Computed values

When a (1 0 0)-oriented orthorhombic MgGeN2 surface (8.2 Å film) is calculated with DFT-LDA, the ionization potential is 5.12 eV.
When a 2D sheet of Bi1 Sb1 Sn1 Te4 [R3m, rhombohedral] (2 layers) is calculated with DFT-LDA, the ionization potential is 4.94 eV.
We ran GGA-PBE on the (11-20) surface of Zn2SSe [P3m1] (5.9 Å film) and found that its ionization potential is 6.00 eV.
When a (11-20)-oriented hexagonal-diamond Ge surface [P63/mmc, hexagonal] (6.0 Å film, hydrogen-capped) is calculated with PBE+rVV10L, the ionization potential is 4.97 eV.